Computed values

* methylated amorphous SiO2 (a model of SiOCH), with 2.8 Si-CH3 and 1.4 OH per nm², carrying the product of O-H* + Ru(cymene)(chd) → O-Ru(cymene)(chd·H)*, reaction Ru(cymene)(chd·H)* + H2 → RuH(cymene)(chd·H)* + H* (with that H on an atom that held the fragment), 1.45 nm² cell, gas at 10 Pa: transition-state theory on optB88-vdW//r2SCAN+rVV10 (remark: not checked against measurements; a lower path may exist; one patch of a glass that a learned potential made; the slab may have a lower form; with estimated vibrations) log k (base 10, k in s⁻¹) for the surface reaction from the adsorbed state at 250 °C 1.2